Calculated properties

The etch step (*Si)(*SiH)SiF2 → the surface without it + SiF2(g) (SiF2 leaving; once the site has reacted with 1 HF) on Si(110), with one H on each top Si atom (1.25 nm² cell) was studied in HSE06-D3(BJ)//r²SCAN+rVV10 (remark: its k-points omit Γ, so the gap may be too wide), where its E_LUMO of the reacted slab (E_vac = 0, any gas product removed) equals -3.27 eV.

The etch step (*O)3SiCl + HF(g) → (*O)3SiF + HCl(g) (HF replacing Cl) on α-cristobalite SiO2(101) with 4.9 Cl per nm² (1.63 nm² cell) was studied in HSE06-D3(BJ)//r²SCAN+rVV10, where its E_LUMO of the reacted slab (E_vac = 0, any gas product removed) equals -1.57 eV.